## Be1 H4 Zn1 (C222_1)
r²SCAN+rVV10 results
pressure dependence of the mean index of refraction d⟨n⟩/dP: 36.84 10⁻³ per GPa
highest photoelastic stress coefficient: 18 per TPa
maximum acousto-optic figure of merit M_2 for longitudinal waves: 23.87 10⁻¹⁵ s³/kg
Brillouin figure (n⁷p²/ρv)_max: 704.1 10⁻⁹ m² s/kg

## Na2 O3 Ti1 (C2/c)
hybrid DFT (HSE06) results
volume: 13.4 Å^3/atom

## YCuS2 (P21/c)
DD-r²SCANH with spin-orbit coupling results
offset of the lowest direct gap above the band gap computed with DD-r²SCANH: 0.00 eV

## Br2 F4 K2 Mn1 (C2/m)
a symmetry test for polarity (on r²SCAN+U's structure) results
intrinsic coercive field: 0.0 MV/cm

## YSc3(BO3)4 (R32), gap: G0W0
the Bethe-Salpeter equation (on r²SCAN's bands, from G0W0's gap) results
calculated lowest dipole-allowed excitonic transition energy (using the G_0W_0 gap): 6.88 eV

## Ga2 Ge1 Se4 (R-3m)
r²SCAN+D4 results
mass density: 5.06 g/cc

## As2 Li1 Pd2 Y1 (P6_3/mmc)
PBEsol with the coupling to phonons results
electronic specific heat coefficient γ: 9.21 mJ/(mol K²)

## La2 Li1 O6 Sb1 (R-3)
a learned potential, harmonic, on a structure that the potential relaxed and DFT didn't results
MLIP-predicted lowest ω_opt(Γ) (< 0 if imaginary): 10 cm-1
ω_max(Γ) (MLIP, no LO-TO splitting): 708 cm-1
minimum phonon frequency over cell-doubling q-points with a machine-learned interatomic potential (negative values denote imaginary frequencies): 51 cm-1
most negative phonon frequency (MLIP, 0 if no imaginary modes): 0 cm-1
upper limit of the phonon spectrum predicted by an ML potential: 711 cm-1
average phonon frequency from a machine-learning interatomic potential: 336 cm-1

## Na5PS4I2 (Amm2)
r²SCAN+rVV10 results
mass density: 2.73 g/cc
cohesive energy: 3.15 eV/atom

## C1 Sb2 Zr2 (P-3m1)
a learned potential, on a structure that the potential relaxed and DFT didn't results
MLIP-relaxed volume (no DFT relaxation): 20.83 Å^3/atom
MLIP formation energy (MLIP-relaxed structure, no DFT relaxation): -0.707 eV/atom
MLIP energy above competing phases (MLIP-relaxed structure, no DFT relaxation): 110 meV per atom

## WS4 (Pmmm)
r²SCAN+rVV10 results
mass density: 3.40 g/cc
energy above the convex hull of competing phases: 543 meV per atom
cohesive energy: 4.15 eV/atom

## Mg3ZrHg5 (I4mm)
r²SCAN+rVV10 results
mass density: 10.50 g/cc
energy above the convex hull of competing phases: 22 meV per atom
cohesive energy: 1.90 eV/atom
N(E_F): 0.40 per eV per atom

## Rb2GeF6 (P-3m1)
hybrid DFT (HSE06) results
calculated bandgap: 8.55 eV

## ordered Mg0.2Zn0.8Ag (P2_1)
DFT (r2SCAN) results
volume: 16.0 Å^3/atom

## Bi1 I3 Pb1 Te1 (P3m1)
vdW-DF3-opt2 results
volume: 39.7 Å^3/atom

## Ga2 P4 Zn1 (P2_1), temperature: 300, carriers: holes, doping: 19
r²SCAN's bands with HSE06's correction to the gap (with spin-orbit coupling) results
calculated E_g (with SOC): 2.08 eV